First-principles data

Formula	Symmetry	Theory	Average of the 6 shortest interatomic distances from the Fe site [Å]
LiFeI4	P2/m	r2SCAN+rVV10	2.795
FeAsP	P2/m	hybrid DFT (HSE06)	2.290